At the r²SCAN+rVV10 level, cerium substituting for aluminum at the 180-degree domain wall on (11-20) in wurtzite AlN (IDB in the armchair configuration, defect charge q = +1, DW area of 107 Å² per defect) shows a smallest Ce bond length, most stable domain-wall configuration of 2.13 Å, a Ce Bader charge at the energetically favoured wall site of 2.04 e, a shortest bond length of Ce in the energetically favoured domain of 2.16 Å and a QTAIM (Bader) net charge of Ce in its favored domain of 2.03 e. At the r²SCAN+rVV10 level, Ce-for-Hf substitution at the (010)-plane 180° ferroelectric domain wall in o-phase (Pca2_1) Hf0.5Zr0.5O2 (for a defect in the 0 charge state at (0, 0, 0) of the nonpolar parent cell, one per 53 Å² of Pbca-like wall, tetragonal distortion inverted, polar layers in registry, cation layers alternating along c) shows a smallest Ce bond length, most stable domain-wall configuration of 2.14 Å, a Ce Bader charge at the energetically favoured wall site of 2.41 e, a shortest bond length of Ce in the energetically favoured domain of 2.13 Å and a QTAIM (Bader) net charge of Ce in its favored domain of 2.41 e.